First-principles data

tetragonal ZnPbO2 [P4mm, no. 99], -2% uniaxial deformation along [100] / LDA / volume: 15.6 Å³/atom
RuNiAl2 [P4/mmm] / PW91 (remark: without LO-TO splitting) / highest zone-center phonon: 378 cm-1
FeSi-type ruthenium monosilicide [P2_13, no. 198] / r2SCAN / bulk modulus: 222 GPa
trigonal gadolinium oxide [P-3m1, no. 164], lattice parameters set to La2O3 values / r2SCAN / largest spin moment on one atom: 6.760 μB
tetragonal TiIr2Al [P4/mmm, no. 123] / MACE-MPA-0 (machine-learned potential) / elastic constant C44: 92.78 GPa / Poisson's ratio (Hill average): 0.338 / longitudinal speed of sound in a polycrystal: 5.428 km/s / transverse speed of sound in a polycrystal: 2.685 km/s / elastic Debye temperature: 368.0 K
monoclinic Ni3Ag3Sn2 [Pm, no. 6] / LDA / density of states within about 0.2 eV of the Fermi level: 0.479 states/eV per atom
cubic SnSi3C4 [P-43m, no. 215], +0.5% uniaxial deformation along [111] / GFN1-xTB (tight binding) (remark: without LO-TO splitting) / highest zone-center phonon: 724 cm-1
ZrTi3Si4 [Pm], +1% biaxial strain in the (001) plane, other dimensions held / r2SCAN / density of states within about 0.2 eV of the Fermi level: 0.285 states/eV per atom / energy relative to the unstrained cell: 3.139 meV/atom / mean in-plane stress, positive in tension: 3.531 GPa
orthorhombic Mg2Cd3ZnTe6 [C222, no. 21], +0.5% uniaxial deformation along [100] / PBE / hole mass (harmonic mean over directions): 0.254 m_e / energy relative to the unstrained cell: 0.055 meV/atom / uniaxial stress, positive in tension: 0.125 GPa
cubic strontium fluoride / PBE / static dielectric constant: 7.8 [lab value: static permittivity = 6.48]
BiSbSe3, 2D sheet / PBE / formation energy: -0.32 eV/atom
orthorhombic Sr4Al2PN [Amm2, no. 38] / PBE / calculated band gap: 0.00 eV